clean (111) face of In2O3 in the bixbyite structure, etch step CH3F(g) → CH3 (on 1 O) + F (on 2 In) (CH3F breaking its C-F bond), 1.78 nm² supercell | rev-vdW-DF2//r²SCAN+rVV10 (remark: not checked against measurements) | adsorption energy ΔE_ads of the unreacted species (more negative = more strongly bound): -0.56 eV | energy of reaction (infinitely separated reactants to product): -1.93 eV
α-cristobalite SiO2(101) surface with a single-silanol density of 4.9 nm⁻², reaction Si-O-H* + HfCl4 → Si-O-HfCl3* + HCl (next cycle's ligand exchange; following O-H* + SiCl4 → O-SiCl3* + HCl and then O-SiCl3* + H2O → O-SiCl2(OH)* + HCl and then O-SiCl2(OH)* + H2O → O-SiCl(OH)2* + HCl and then O-SiCl(OH)2* + H2O → O-Si(OH)3* + HCl; the grafted Si is bonded to one O of the surface), surface cell area 1.63 nm² | r²SCAN+rVV10 (remark: not checked against measurements) | E_ads of the unreacted molecule (negative = bound): -1.50 eV | reaction energy ΔE, separated reactants → separated products: -0.56 eV | reaction energy to the adsorbed product state, referenced to the separated reactants, before desorption: -0.93 eV | desorption energy of the gas-phase product: 0.38 eV
otherwise H-passivated Si(110) surface, reaction SiH2I2(g) → SiH2I* + I* (dissociative adsorption) at two bonded surface atoms (bare Si and bare Si), surface cell area 1.25 nm² | HSE06-D3(BJ)//r²SCAN+rVV10 with a ωB97M-V cluster correction (remark: not checked against measurements) | E_ads of the unreacted molecule (negative = bound): -0.78 eV | E_rxn (product vs. separated reactants): -2.90 eV
H/GaN(000-1), reaction Al(CH3)3(g) + H* → Al(CH3)2* + CH4(g) (exchange with a surface group; the molecule's C atom bonds to the surface group's H atom, and the rest of the molecule stays on the surface) at a surface N atom, θ_H = 0.75 ML, cell area 1.05 nm² | RPBE//r²SCAN+rVV10 (remark: not checked against measurements) | E_ads of the unreacted molecule (negative = bound): -0.97 eV | reaction energy ΔE, separated reactants → separated products: -0.96 eV | reaction energy to the adsorbed product state, referenced to the separated reactants, before desorption: -0.90 eV | desorption energy of the gas-phase product: -0.06 eV
clean Si(001)-2×1, with one Sn atom just under the site, reaction AsH3(g) → AsH2* + H* (dissociative adsorption) at the two atoms of one dimer (bare Si and bare Si), 2.36 nm² cell | r²SCAN+rVV10 (remark: not checked against measurements; the adsorbed state is at another site) | E_ads of the unreacted molecule (negative = bound): -1.01 eV
bare amorphous InGaZnO4, etch step *ZnCl + HCl(g) → *ZnCl-Cl + H (on 1 O) (HCl splitting its H-Cl bond; once the site has reacted with 1 HCl), at a site with one Zn that starts bonded to O at 1.96, O at 1.97, O at 2.05 and Cl at 2.30 Å, 1.16 nm² cell | RPBE//r²SCAN+rVV10 (remark: not checked against measurements; one patch of a glass that a learned potential made; the reference surface relaxed to a lower form) | adsorption energy ΔE_ads of the unreacted species (more negative = more strongly bound): -0.04 eV | energy of reaction (infinitely separated reactants to product): -0.44 eV
β-Si3N4(0001) with 6.0 NH2 and 6.0 NH per nm², reaction N-Hf(NH2)(NEtMe)2* + NH3 → N-Hf(NH2)2(NEtMe)* + HNEtMe (co-reactant's ligand exchange; following N-H* + Hf(NEtMe)4 → N-Hf(NEtMe)3* + HNEtMe and then N-Hf(NEtMe)3* + NH3 → N-Hf(NH2)(NEtMe)2* + HNEtMe; the grafted Hf is bonded to one NH and one NH2 of the surface), 1.50 nm² cell | ωB97M-V//r²SCAN+rVV10 (remark: not checked against measurements) | E_ads of the unreacted molecule (negative = bound): -0.56 eV | reaction energy ΔE, separated reactants → separated products: 0.51 eV | reaction energy at the most stable site found, from separated reactants to separated products: 0.22 eV | reaction energy to the adsorbed product state, referenced to the separated reactants, before desorption: -0.10 eV | desorption energy of the gas-phase product: 0.61 eV
LiF(100) surface, ligand transfer F* + AlCl(CH3)2 → CH3* + AlFCl(CH3), which hands CH3 to a top Li atom (originally bonded to 5 F), surface unit cell of 1.18 nm² | HSE06-D3(BJ)//r²SCAN+rVV10 (remark: not checked against measurements) | adsorption energy E_ads prior to reaction, with negative values for exothermic adsorption: -1.65 eV | overall reaction energy, separated reactants to separated products: 1.58 eV | reaction energy to the adsorbed products, referenced to the separated reactants, excluding desorption: -0.21 eV | desorption energy of the volatile product: 1.79 eV
Si0.75Ge0.25(001)-(2×1):H, with the reaction site excluded from the H coverage, reaction SiH2Cl2(g) → SiH2Cl* + Cl* (dissociative adsorption) at the two atoms of one dimer (bare Si and bare Si), surface cell area 2.41 nm² | HSE06-D3(BJ)//r²SCAN+rVV10 with a ωB97M-V cluster correction (remark: not checked against measurements; one random arrangement of the alloy) | E_ads of the unreacted molecule (negative = bound): -0.52 eV | E_rxn (product vs. separated reactants): -2.49 eV
fluorinated (010)-oriented beta-phase Ga2O3, fluorine areal density 11.6×10¹⁴ cm⁻², ligand transfer F* + SiCl4 → Cl* + SiFCl3, which hands Cl to a top Ga atom (originally bonded to 3 F and 2 O), surface unit cell of 1.37 nm² | ωB97M-V//r²SCAN+rVV10 (remark: not checked against measurements; the surface is metastable, as it has a lower form) | adsorption energy E_ads prior to reaction, with negative values for exothermic adsorption: -0.73 eV | reaction energy to the adsorbed products, referenced to the separated reactants, excluding desorption: -0.87 eV
adsorbate-free Si(001)-(2×1), reaction GeH4(g) → GeH3* + H* (dissociative adsorption; GeH3 goes to the Ge atom and H to the Si atom) at neighbouring atoms of two dimers in one row (bare Si and bare Ge), surface cell area 2.36 nm² | rev-vdW-DF2//r²SCAN+rVV10 (remark: not checked against measurements) | E_ads of the unreacted molecule (negative = bound): -0.40 eV
hydroxylated α-Al2O3(1-102), with 4.1 terminal OH and 4.1 bridging OH per nm², reaction O-H* + HfCl4 → O-HfCl3* + HCl (first ligand exchange), surface cell area 1.22 nm² | RPBE//r²SCAN+rVV10 (remark: not checked against measurements) | E_ads of the unreacted molecule (negative = bound): -0.65 eV | reaction energy ΔE, separated reactants → separated products: -0.37 eV | reaction energy at the most stable site found, from separated reactants to separated products: -0.25 eV | reaction energy to the adsorbed product state, referenced to the separated reactants, before desorption: -0.08 eV | desorption energy of the gas-phase product: -0.29 eV
beta-ZrF4 (100), ligand transfer F* + AlCl(CH3)2 → CH3* + AlFCl(CH3), which hands CH3 to a top Zr atom (originally bonded to 6 F), surface unit cell of 1.54 nm² | r²SCAN+rVV10 (remark: not checked against measurements) | adsorption energy E_ads prior to reaction, with negative values for exothermic adsorption: -1.81 eV | overall reaction energy, separated reactants to separated products: 0.40 eV | reaction energy to the adsorbed products, referenced to the separated reactants, excluding desorption: -1.54 eV | desorption energy of the volatile product: 1.94 eV
2×1-reconstructed Ge(001), otherwise H-terminated, reaction Si3H8(g) → Si2H5* + SiH3* (dissociative adsorption) at the two atoms of one dimer (bare Ge and bare Ge), surface cell area 2.56 nm² | HSE06-D3(BJ)//r²SCAN+rVV10 (remark: not checked against measurements) | E_ads of the unreacted molecule (negative = bound): -0.72 eV | reaction energy relative to the separated reactants, product at the best site found: -2.50 eV
4H-SiC(11-20) with all other sites capped by H, reaction B(CH3)3(g) → B(CH3)2* + CH3* (dissociative adsorption; B(CH3)2 goes to the C atom and CH3 to the Si atom) at two bonded surface atoms (bare Si and bare C), surface cell area 1.07 nm² | r²SCAN+rVV10 (remark: not checked against measurements) | E_ads of the unreacted molecule (negative = bound): -0.46 eV | E_rxn (product vs. separated reactants): -2.08 eV
hydroxylated anatase TiO2(001) (4.7 terminal OH nm⁻²), reaction OH* + CF3COOH → O2CCF3* + H2O (surface group's replacement), surface cell area 1.28 nm² | r²SCAN+rVV10 (remark: not checked against measurements) | E_ads of the unreacted molecule (negative = bound): -0.97 eV | reaction energy ΔE, separated reactants → separated products: -0.08 eV | reaction energy at the most stable site found, from separated reactants to separated products: -0.13 eV | reaction energy to the adsorbed product state, referenced to the separated reactants, before desorption: -0.89 eV | desorption energy of the gas-phase product: 0.81 eV